First-principles data

PBE+D3(BJ) predicts that VZrS2Se2 (#156) has a volume of 20 Å³/atom.